Q: What does r²SCAN+SOC give for Nb4Mo5 (space group P-3m1)?
A: The density of states within about 0.4 eV of the Fermi level is 0.545 states/eV per atom.

Task: estimate the r2SCAN result for Y2Ni3B6 (space group Cmmm).
Answer: density of states within about 0.4 eV of the Fermi level 0.362 states/eV per atom

Task: estimate the v2-sregTM result for Zr2VCN2 (space group P3m1).
Answer: density of states within about 0.4 eV of the Fermi level 0.419 states/eV per atom

Task: estimate the r²SCAN+rVV10 result for NiCu2Al (space group I4/mmm).
Answer: density of states within about 0.4 eV of the Fermi level 0.416 states/eV per atom

Q: What does vdW-DF3-opt1 give for Al substituting for Mg (AlMg) in MgPt6Pd (space group Fm-3m) (1-in-4 replacement)?
A: The density of states within about 0.4 eV of the Fermi level is 0.997 states/eV per atom.

Task: estimate the PBEsol result for In3GaAl2N3AsP2 (space group P1).
Answer: density of states within about 0.4 eV of the Fermi level 0.221 states/eV per atom and energy of mixing from Ga4Al2N3AsP2 and In4Al2N3AsP2 in the R3 structure -18.61 meV/atom

Task: estimate the r²SCAN+rVV10 result for a neutral In-on-Pt antisite defect (InPt) (site 5 of 5) in FePt12In3 (space group P4/mmm) (calculated in a cell of 32 atoms).
Answer: density of states within about 0.4 eV of the Fermi level 0.492 states/eV per atom, spin polarisation near the Fermi level 2.93 %, net spin moment of the cell 10.08 μB and largest spin moment on one atom 3.642 μB

Task: estimate the PBEsol result for Ag substituting for In (AgIn) in TiAl3-type Pd3In (1-in-8 replacement).
Answer: density of states within about 0.4 eV of the Fermi level 0.707 states/eV per atom

Q: What does PBEsol give for Hf6PtSn (space group Pm-3)?
A: The density of states within about 0.4 eV of the Fermi level is 0.933 states/eV per atom.

Task: estimate the PBEsol result for AgPdZnSi2 (space group C2).
Answer: density of states within about 0.4 eV of the Fermi level 0.273 states/eV per atom, shear modulus (Hill average) 37.14 GPa, Young's modulus (Hill average) 100.5 GPa, Poisson's ratio (Hill average) 0.352, longitudinal speed of sound in a polycrystal 4.915 km/s and transverse speed of sound in a polycrystal 2.346 km/s

Task: estimate the SOGGA result for a neutral Mn-on-Au antisite defect (MnAu) (site 2 of 3) in MnAu7 (space group I4/mmm) (calculated in a cell of 32 atoms).
Answer: density of states within about 0.4 eV of the Fermi level 0.406 states/eV per atom, spin polarisation near the Fermi level -0.62 %, net spin moment of the cell 3.796 μB and largest spin moment on one atom 4.102 μB

Task: estimate the r2SCAN result for Nb4N5 (space group I4/m).
Answer: density of states within about 0.4 eV of the Fermi level 0.226 states/eV per atom

Q: What does HISS give for LaFeIn5 (space group P4/mmm) (remark: not the ground state; doubtful: the cells may be in different spin or electronic states, so their differences needn't come from the stated change)?
A: The density of states within about 0.4 eV of the Fermi level is 0.426 states/eV per atom, the spin polarisation near the Fermi level is -13.48 % and the largest spin moment on one atom is 3.213 μB.

Task: estimate the r2SCAN result for neutral interstitial Ga (Ga_i) in YRh2GaSi (space group P4/nmm) (calculated in a cell of 30 atoms).
Answer: density of states within about 0.4 eV of the Fermi level 0.379 states/eV per atom

Q: What does HSE06 give for K substituting for Hf (KHf) in Hf2Ge (space group I4/mcm) (1-in-16 replacement)?
A: The density of states within about 0.4 eV of the Fermi level is 0.472 states/eV per atom.

Q: What does optB88-vdW give for Bi substituting for Ge (BiGe) (site 1 of 3) in La2Ni3RhGe4 (space group C222) (1-in-12 replacement)?
A: The density of states within about 0.4 eV of the Fermi level is 0.682 states/eV per atom.

Task: estimate the r²SCAN+SOC result for TaNb14Sn (space group P4/mmm).
Answer: density of states within about 0.4 eV of the Fermi level 1.095 states/eV per atom

Q: What does rMS-RPBEl give for Co3Al2Si (space group P4/mmm)?
A: The density of states within about 0.4 eV of the Fermi level is 0.320 states/eV per atom, the spin polarisation near the Fermi level is 52.64 % and the largest spin moment on one atom is 0.642 μB.

Q: What does LDA give for AlSnS2 (space group R-3m)?
A: The density of states within about 0.4 eV of the Fermi level is 0.235 states/eV per atom.

Task: estimate the v2-sregTM result for La substituting for Sr (LaSr) in Sr2TiTaO6 (space group Fm-3m) (1-in-8 replacement).
Answer: density of states within about 0.4 eV of the Fermi level 0.247 states/eV per atom

Q: What does r²SCAN+rVV10 give for the neutral Co vacancy (VCo) in RuCo2Cu (space group P4/mmm) (calculated in a cell of 32 atoms)?
A: The density of states within about 0.4 eV of the Fermi level is 0.572 states/eV per atom, the spin polarisation near the Fermi level is -22.56 %, the net spin moment of the cell is 44.24 μB and the largest spin moment on one atom is 2.150 μB.

Q: What does PBEsol give for O substituting for N (site 2 of 3) in Nb2Mo2CN3 (space group P2/m) (1 in 12)?
A: The density of states within about 0.4 eV of the Fermi level is 0.325 states/eV per atom.

Q: What does HISS give for TaZn3 (space group P4/mmm)?
A: The density of states within about 0.4 eV of the Fermi level is 0.188 states/eV per atom.

Task: estimate the optB88-vdW result for Zn substituting for Ag (ZnAg) (site 2 of 2) in Mg4Ag3Ga (space group P4/mmm) (1-in-12 replacement) (remark: doubtful).
Answer: density of states within about 0.4 eV of the Fermi level 0.321 states/eV per atom

Q: What does PBEsol give for Co2Ni2InSnSb2 (space group Pmm2)?
A: The density of states within about 0.4 eV of the Fermi level is 0.760 states/eV per atom, the shear modulus (Hill average) is 56.33 GPa, the Young's modulus (Hill average) is 148.3 GPa, the highest zone-centre vibration of the computed cell is 262.3 cm⁻¹, the energy of mixing from CoNiInSb and CoNiSnSb in the Pmma structure is -0.796 meV/atom and the Poisson's ratio (Hill average) is 0.316.

Q: What does r2SCAN give for Zr substituting for La (ZrLa) (site 3 of 3) in BaLa5Sb6 (space group C2/m) (1-in-15 replacement)?
A: The density of states within about 0.4 eV of the Fermi level is 0.396 states/eV per atom.

Task: estimate the r2SCAN result for neutral interstitial Ti (Ti_i) in TiNb2WC2 (space group Pm) (calculated in a cell of 24 atoms).
Answer: density of states within about 0.4 eV of the Fermi level 0.451 states/eV per atom

Task: estimate the PBEsol result for a neutral Mo vacancy (site 1 of 4) in TaW5Mo3 (space group P-1) (36-atom cell).
Answer: density of states within about 0.4 eV of the Fermi level 0.525 states/eV per atom

Task: estimate the HISS result for Ti2ZrMoC4 (space group R3m).
Answer: density of states within about 0.4 eV of the Fermi level 0.173 states/eV per atom

Q: What does vdW-DF-cx give for Pb substituting for Mg (PbMg) in Ca3MgN (space group Pm-3m) (1-in-8 replacement)?
A: The density of states within about 0.4 eV of the Fermi level is 0.654 states/eV per atom.

Q: What does r²SCAN+SOC give for neutral N in an interstitial position (N_i) in VRh3 (space group P63/mmc) (calculated in a cell of 24 atoms)?
A: The density of states within about 0.4 eV of the Fermi level is 0.727 states/eV per atom.

Q: What does GAM give for Y3Ir2In4 (space group P-6)?
A: The density of states within about 0.4 eV of the Fermi level is 0.598 states/eV per atom.